SrPt2ZnCd [I-4m2] by PET-OMAD-S (machine-learned potential) => G_H 23.24 GPa, Young's modulus (Voigt–Reuss–Hill average) 64.33 GPa, C11 111.0 GPa, C12 67.04 GPa, C13 88.93 GPa, C33 151.4 GPa
HfCoCuSi2 [I-4m2] by MACE-MPA-0 (machine-learned potential) => G_H 76.71 GPa, Young's modulus (Voigt–Reuss–Hill average) 198.8 GPa, C11 221.6 GPa, C12 114.0 GPa, C13 129.6 GPa, C33 287.1 GPa
Cs6OTe2 [P-3m1] by DFT-PBEsol => G_H 7.56 GPa, Young's modulus (Voigt–Reuss–Hill average) 19.31 GPa, C11 28.05 GPa, C12 8.45 GPa, C13 8.48 GPa, C33 22.96 GPa
CdPbTeO6 [P312] by SevenNet-l3i5 (machine-learned potential) => G_H 34.87 GPa, Young's modulus (Voigt–Reuss–Hill average) 93.25 GPa, C11 200.3 GPa, C12 115.5 GPa, C13 52.23 GPa, C33 101.7 GPa